Calculated properties

| Compound | Symmetry | Theory | Result |
|---|---|---|---|
| C7H5AgN4 | P21/c | r2SCAN+rVV10 | me* 2.10 m₀ |
| tetragonal La5PdIn4 | P4/mmm | r2SCAN | energy width ΔE of the hyperbolic window 0.00 eV; average interband ε₂ between 800 and 2500 nm 35 |
| orthorhombic LaMg7Ni5 | Imm2 | r2SCAN | worst-axis resistivity scaling figure of merit ρ0 × λ 36.3 ×10⁻¹⁶ Ω m² |
| orthorhombic Sr2RhPtGa4 | Amm2 | r2SCAN | EFG Vzz (Rh) 7.17 ×10²¹ V/m²; ηQ(Rh) 0.09 |